Compound & Space group & Case & Method & Result \\
\hline
monoclinic Au1 La2 Ni3 Pd3 & #8 & - & MACE-MPA-0 (machine-learned potential) & formation energy per atom -0.53 eV per atom \\
rhombohedral ordered K$_{0.8}$Na$_{0.2}$At & #166 & (11-20) facet, t$_{film}$ = 10.0 Å & HSEsol & computed electronic band gap 3.58 eV \\
orthorhombic ordered Ta$_{0.5}$Nb$_{0.5}$N & #44 & - & r²SCAN+rVV10 & computed electronic band gap 0.59 eV \\
rhombohedral In2 Ti3 & #166 & (10-11) facet, t$_{film}$ = 3.9 Å & PBEsol+DMFT & maximum PM-phase persistent d-shell moment 0.590 Bohr magnetons; largest equal-time local magnetic moment of any d shell 1.772 Bohr magnetons; quasiparticle mass renormalisation 1.550 \\
cubic N1 Ti3 Zn3 & #227 & - & PBEsol & formation energy per atom -0.80 eV per atom \\
tetragonal La1 Mg5 Y2 & #139 & neutral La on the Y site, cell size N$_{atoms}$ = 40 & r2SCAN & D(E) averaged from about 0.4 eV below to about 0.4 eV above E$_F$ 0.721 states/eV per atom \\
tetragonal Mo1 Ta3 W4 & #123 & - & r2SCAN & D(E) averaged from about 0.4 eV below to about 0.4 eV above E$_F$ 0.532 states/eV per atom \\
tetragonal Au3 Pd4 Sn1 & #139 & (100) facet, t$_{film}$ = 10.4 Å & HSE12s & D(E) averaged from about 0.2 eV below to about 0.2 eV above E$_F$ 0.225 states/eV per atom \\